With r2SCAN+rVV10, we obtain for charge-compensated Y-doped tetragonal HfO2 (P42/nmc) with Y on 6.25% of cation sites and vacancies on 1.56% of O sites (clamped to the polar phase's (111) plane at +2% biaxial strain, in its own lowest orientation, one quasi-random Hf30Y2O63 cell) (remark: the tetragonal cell is distorted, and is tetragonal only on average) a density of 10.057 g/cm³ and an effective polar phonon frequency of 257 cm-1.